Calculated properties

With rev-vdW-DF2, we obtain for orthorhombic WMo3Te8 (Imm2, orthorhombic) (+1.2% axial strain in the [001] direction) a lattice constant a of 3.527 Å, a lattice constant b of 28.07 Å, a lattice constant c of 6.196 Å, a density of 8.081 g/cm³, a mean distance to the nearest neighbour of 2.733 Å and a shortest distance from W to its first shell of neighbours of 2.736 Å.